DFT results

We ran r2SCAN meta-GGA on Sr<sub>3</sub>Pd<sub>6</sub>In<sub>2</sub> (space group Im-3m) and found that its mean atoms-in-molecules (AIM) basin volume for Sr is 20.9 Å3, its mean atoms-in-molecules (AIM) basin volume for Pd is 22.2 Å3 and its mean atoms-in-molecules (AIM) basin volume for In is 24.1 Å3.
We ran r2SCAN meta-GGA on CaY<sub>3</sub>Ir (space group P2<sub>1</sub>/m) and found that its mean atoms-in-molecules (AIM) basin volume for Ca is 20.8 Å3, its mean atoms-in-molecules (AIM) basin volume for Y is 30.3 Å3 and its mean atoms-in-molecules (AIM) basin volume for Ir is 40.8 Å3.
We ran r2SCAN+rVV10 on C<sub>34</sub>H<sub>22</sub>N<sub>6</sub>O<sub>14</sub>Zn<sub>4</sub> (space group P-1) and found that its mean atoms-in-molecules (AIM) basin volume for Zn is 10.3 Å3, its mean atoms-in-molecules (AIM) basin volume for C is 9.4 Å3, its mean atoms-in-molecules (AIM) basin volume for O is 16.0 Å3, its mean atoms-in-molecules (AIM) basin volume for N is 11.5 Å3 and its mean atoms-in-molecules (AIM) basin volume for H is 5.3 Å3.
We ran r2SCAN meta-GGA on Nb<sub>7</sub>Ni<sub>6</sub> mu phase and found that its mean atoms-in-molecules (AIM) basin volume for Nb is 15.2 Å3 and its mean atoms-in-molecules (AIM) basin volume for Ni is 13.2 Å3.
We ran r2SCAN meta-GGA on Ca<sub>3</sub>Pt<sub>2</sub>P<sub>3</sub> (space group Cmcm) and found that its mean atoms-in-molecules (AIM) basin volume for Ca is 13.4 Å3, its mean atoms-in-molecules (AIM) basin volume for Pt is 25.7 Å3 and its mean atoms-in-molecules (AIM) basin volume for P is 23.6 Å3.
We ran r2SCAN meta-GGA on BaPd<sub>5</sub>Al<sub>2</sub> (space group Immm) and found that its mean atoms-in-molecules (AIM) basin volume for Ba is 24.4 Å3, its mean atoms-in-molecules (AIM) basin volume for Pd is 21.8 Å3 and its mean atoms-in-molecules (AIM) basin volume for Al is 7.1 Å3.
We ran r2SCAN+rVV10 on SrPtSb (space group P6<sub>3</sub>/mmc) and found that its mean atoms-in-molecules (AIM) basin volume for Sr is 19.3 Å3, its mean atoms-in-molecules (AIM) basin volume for Pt is 30.6 Å3 and its mean atoms-in-molecules (AIM) basin volume for Sb is 30.0 Å3.
We ran r2SCAN meta-GGA on Ni<sub>2</sub>IrZnB (space group P4/mmm) and found that its mean atoms-in-molecules (AIM) basin volume for Ni is 11.3 Å3, its mean atoms-in-molecules (AIM) basin volume for Ir is 18.0 Å3, its mean atoms-in-molecules (AIM) basin volume for Zn is 11.6 Å3 and its mean atoms-in-molecules (AIM) basin volume for B is 6.2 Å3.